DFT results

Compound & Symmetry & System & Theory & Remark & Result \\
\hline
rhombohedral RbSmO$_{2}$ & No. 166 & Mg incorporated on the Sm sublattice & r2SCAN with HSE06 band edges & further charges may be stable & number of unpaired non-4f electrons (q = +2) 1; number of unpaired non-4f electrons (q = 0) 1; number of unpaired non-4f electrons (q = -1) 0.00 \\
Zn$_3$Mo$_2$O$_9$ & P2$_1$/m & O-site Cl (ClO), Wyckoff position 2e at (0.58, 0.25, 0.16) & r2SCAN with HSE06 band edges & further charges may be stable & (+/0) donor level above the valence band 3.12 eV; (+/0) donor level below the conduction band 1.38 eV \\
C6H3N2SBr & P-1 & self-trapped hole & r2SCAN+rVV10 & no self-trapped carrier was found & self-trapping energy E$_{ST}$ 0.00 eV \\
diamond-cubic Ge & - & monovacancy next to a H interstitial defect (v$_{\mathrm{Ge}}$–H$_{\mathrm{i}}$) & HSE06 & another spin is within 0.1 eV & M$_{tot}$ (q = -1) 0 Bohr magnetons \\
Ag2In2SeS3 & C2 & interstitial H & r2SCAN+rVV10 with HSE06 band edges & - & (+/0) donor level above the valence band 1.33 eV; (+/0) donor level below the conduction band 0.02 eV \\
CaBi2Ta2O9 & Cmc21 & Mn on Ta's site & r2SCAN with HSE06 band edges & further charges may be stable & (2-/3-) triple acceptor level below the conduction band 1.09 eV \\
BaAs$_2$O$_6$ & C2/c & Ba-site K (KBa) & HSE06 & further charges may be stable & (0/-) acceptor level above the valence band 0.83 eV; (0/-) acceptor level below the conduction band 4.17 eV \\
(001) CaCuF$_4$ surface & I4/mcm & outermost layer a half-occupied layer of Cu, subsurface 2 F, from the bulk band edges & HSE06 & - & electron affinity (EA) 3.73 eV \\
delafossite AgInO$_2$ & R$\bar{3}$m & antisite Ag on the In sublattice (AgIn), atomic chemical potentials pinned by the products of host decomposition & r2SCAN with HSE06 band edges & - & energy of defect formation with the Fermi level at the gap centre 1.26 eV \\
zircon-type HfSiO$_4$ & - & Si-site B next to O-site F (BSi–FO) & HSE06 & shallow levels aren't counted & highest stable charge state 1 e; lowest stable charge state -2 e \\
Ca$_5$Ge$_3$O$_{11}$ & P$\bar{1}$ & O-site N (NO), Wyckoff position 2i (0.37, 0.34, 0.42) & r2SCAN with HSE06 band edges & - & number of unpaired spins in charge state +1 0.00; number of unpaired spins in charge state 0 1; number of unpaired spins in charge state -1 0.00 \\
4H-SiC & - & C-site S next to a H interstitial defect (S$_{\mathrm{C}}$–H$_{\mathrm{i}}$) & HSE06 & - & pairing energy for Fermi energy at mid-gap (positive means attraction) 1.29 eV; pairing energy for Fermi energy at the conduction band edge (positive means attraction) 0.75 eV; pairing energy for neutral defects (positive means attraction) 2.70 eV \\
Cu3PSe4 & Pmn21 & Se vacancy, site 4b at 0.24 0.66 0.62, in the growth that favours it most & r2SCAN with HSE06 band edges & further charges may be stable & energy of defect formation with the Fermi level at the gap centre 1.23 eV \\
Ba$_2$Hf$_3$O$_8$ & C2/m & Hf-site Al (AlHf), Wyckoff site 4h, x = 0, y = 0.26, z = 0.5 & r2SCAN with HSE06 band edges & - & (0/-) acceptor level above the valence band 1.13 eV; (0/-) acceptor level below the conduction band 4.57 eV \\
Ruddlesden–Popper Nd$_2$Ti$_2$O$_5$S$_2$ & - & Ti-site Al (AlTi) & HSE06 & 4f levels left out & (0/-) acceptor level above the valence band 0.00 eV; (0/-) acceptor level below the conduction band 2.03 eV \\
(010) CdSiN$_2$ surface & Pna2$_1$ & outermost layer N, subsurface CdSi, from the bulk band edges & HSE06 & - & ionization potential (IP) 6.22 eV \\